Compound & Symmetry & System & Functional & Remark & Result \\
\hline
Ba2AuCu3As4 & P-4m2 & neutral Au_Cu defect (4-fold site), vs. pure elements, 40 atoms/cell & DFT-PBEsol & - & E_f -0.06 eV \\
Sc2MnS4 & Fd-3m & - & r²SCAN+rVV10 & not the ground state & calculated widest band gap in the vicinity of the Fermi level 1.073 eV; calculated HOMO-LUMO gap 1.073 eV \\
AsO2 & Pnma & two-dimensional structure, 1 monolayer & rev-vdW-DF2 & - & E_f -1.07 eV per atom \\
Ni9GeSb2 & P4/mmm & - & rMS-RPBEl & - & N(E) within ~0.4 eV of EF 0.718 states/eV per atom \\
Zn6SSe5 & Pmm2 & neutral O_i defect, 24-site supercell & RS-DDH & - & calculated widest band gap in the vicinity of the Fermi level 2.468 eV; calculated HOMO-LUMO gap 2.468 eV \\
ZrPtPdIn & F-43m & (110)-oriented surface, 4.6-Å-thick slab & DFT-PBEsol & - & γ_surf 1.44 J m-2 \\
chalcopyrite CuBSe2 & - & (110)-oriented surface, 9.3-Å-thick slab & HISS & - & calculated band gap 2.61 eV \\
Mg2CdZn2O5 & R-3m & neutral Cd-on-Mg antisite, 40-atom cell & HSEsol & - & calculated widest band gap in the vicinity of the Fermi level 2.593 eV; calculated HOMO-LUMO gap 2.593 eV \\
Ca3Au2Zn2Sb4 & P-3m1 & - & r²SCAN+SOC & - & N(E) within ~0.4 eV of EF 0.122 states/eV per atom \\
BaCu2Si & Pmmn & (010) surface, 13.1 Å film & DFT-r2SCAN & - & work function 3.02 eV \\
Ca2Pd4InSn & - & (10-10) slab, approximately 8 Å thick & DFT-HSE06 & - & calculated band gap 0.00 eV \\
PbGe3 & P-4m2 & neutral Pb_i defect, 32-site supercell & DFT-PBEsol & doubtful: the cells may differ in a second way, such as a distortion that only some of them made, so their differences needn't come from the stated change & N(E) within ~0.4 eV of EF 0.392 states/eV per atom \\